- KVBr6 (space group C2/m, monoclinic): DFT-r2SCAN (remark: without LO-TO splitting) highest-frequency Γ mode without LO–TO splitting 249 1/cm
- Zn3Se2Te (space group C222, orthorhombic): PET-OMat-S+D3(BJ) (machine-learned potential) (remark: without LO-TO splitting) highest-frequency Γ mode without LO–TO splitting 226 1/cm
- Na2TlInCl4 (space group P2/m, monoclinic): DFT-PBEsol (remark: without LO-TO splitting) highest-frequency Γ mode without LO–TO splitting 169 1/cm
- KAgO2 (space group C2/c): DFT-r2SCAN (remark: without LO-TO splitting) highest-frequency Γ mode without LO–TO splitting 596 1/cm
- α-Hf, +1% biaxial strain in the (10-10) plane: DFT-HSE06 (remark: without LO-TO splitting) highest-frequency Γ mode without LO–TO splitting 96 1/cm
- ThOsH6 (space group R-3m, rhombohedral), at 6 GPa: DFT-HSE06 (remark: without LO-TO splitting) highest-frequency Γ mode without LO–TO splitting 2161 1/cm
- Cd3ZnSe3Te (space group Cm): Stillinger-Weber (force field) (remark: without LO-TO splitting) highest-frequency Γ mode without LO–TO splitting 298 1/cm
- LuMo5 (space group P4/mmm, tetragonal), -1% uniaxial strain along [100]: DFT-PBEsol (remark: without LO-TO splitting) highest-frequency Γ mode without LO–TO splitting 263 1/cm
- ordered Cd0.8Hg0.2S0.8Te0.2 (space group Imm2, orthorhombic), -2% biaxial strain in the (001) plane: Stillinger-Weber (force field) (remark: without LO-TO splitting) highest-frequency Γ mode without LO–TO splitting 378 1/cm
- Cs2YbCl4 (space group I4/mmm): DFT-PBEsol (remark: without LO-TO splitting) highest-frequency Γ mode without LO–TO splitting 248 1/cm
- Pt3Pd2 (space group P-3m1): DFT-HSE06 (remark: without LO-TO splitting) highest-frequency Γ mode without LO–TO splitting 204 1/cm
- Zn6SSeTe4 (space group P3m1, trigonal): DFT-r2SCAN (remark: without LO-TO splitting) highest-frequency Γ mode without LO–TO splitting 311 1/cm
- MgSb4O8 (space group P-1, triclinic), on the lattice of MgBi4O8: DFT-r2SCAN (remark: without LO-TO splitting) highest-frequency Γ mode without LO–TO splitting 618 1/cm
- ordered MgSe0.4Te0.6 (space group I-4m2, tetragonal), -0.8% uniaxial strain along [001]: DFT-r2SCAN (remark: without LO-TO splitting) highest-frequency Γ mode without LO–TO splitting 302 1/cm
- CsZn4BiAs2 (space group P4/mmm, tetragonal), at 2 GPa: DFT-r2SCAN (remark: without LO-TO splitting) highest-frequency Γ mode without LO–TO splitting 221 1/cm
- HgZn4Se2Te3 (space group R3m), +2.4% uniaxial strain along [11-20]: PET-OMat-S+D3(BJ) (machine-learned potential) (remark: without LO-TO splitting) highest-frequency Γ mode without LO–TO splitting 215 1/cm
- ordered W0.75Mo0.25Ta2 (space group Immm, orthorhombic): DFT-r2SCAN (remark: without LO-TO splitting) highest-frequency Γ mode without LO–TO splitting 217 1/cm
- Y2S3 (space group R-3, rhombohedral), on the lattice of Sc2S3: DFT-r2SCAN (remark: without LO-TO splitting) highest-frequency Γ mode without LO–TO splitting 416 1/cm
- Ti4S5Se3 (space group Pm): rVV10 (remark: without LO-TO splitting) highest-frequency Γ mode without LO–TO splitting 354 1/cm
- Ti2RuPtGa2 (space group P-6m2): DFT-PBEsol (remark: without LO-TO splitting) highest-frequency Γ mode without LO–TO splitting 312 1/cm
- InGaO3 (space group Cmc21, orthorhombic), +0.75% uniaxial strain along [100]: HSE06+D3(BJ) (remark: without LO-TO splitting) highest-frequency Γ mode without LO–TO splitting 738 1/cm
- NiRh3Al8 (space group Pm-3m, cubic): DFT-PBEsol (remark: without LO-TO splitting) highest-frequency Γ mode without LO–TO splitting 343 1/cm
- SbInF6 (space group R-3, rhombohedral): DFT-PBEsol (remark: without LO-TO splitting) highest-frequency Γ mode without LO–TO splitting 533 1/cm
- WNb5 (space group C2/m, monoclinic), on the lattice of WMo5: PET-OMat-S (machine-learned potential) (remark: without LO-TO splitting) highest-frequency Γ mode without LO–TO splitting 276 1/cm
- ScAuOSe (space group Cmme, orthorhombic): DFT-PBEsol (remark: without LO-TO splitting) highest-frequency Γ mode without LO–TO splitting 504 1/cm
- LuCoIrGe2 (space group I-4m2, tetragonal), on the lattice of LaCoIrGe2: PET-OMat-S (machine-learned potential) (remark: without LO-TO splitting) highest-frequency Γ mode without LO–TO splitting 236 1/cm
- Ru2CoAl3 (space group P4/mmm, tetragonal): SevenNet-l3i5 (machine-learned potential) (remark: without LO-TO splitting) highest-frequency Γ mode without LO–TO splitting 341 1/cm
- A15 Ta3Au (space group Pm-3n, cubic), -1% biaxial strain in the (001) plane: DFT-r2SCAN (remark: without LO-TO splitting) highest-frequency Γ mode without LO–TO splitting 227 1/cm
- ordered LiSn0.5Ge0.5Te2 (space group Fmm2, orthorhombic): DFT-r2SCAN (remark: without LO-TO splitting) highest-frequency Γ mode without LO–TO splitting 307 1/cm
- CsKHgTe (space group F-43m, cubic): DFT-r2SCAN (remark: without LO-TO splitting) highest-frequency Γ mode without LO–TO splitting 84 1/cm
- WNiCuAl (space group F-43m, cubic): DFT-r2SCAN (remark: without LO-TO splitting) highest-frequency Γ mode without LO–TO splitting 296 1/cm
- PtFe2 (space group Fm-3m, cubic): MACE-MPA-0 (machine-learned potential) (remark: without LO-TO splitting) highest-frequency Γ mode without LO–TO splitting 198 1/cm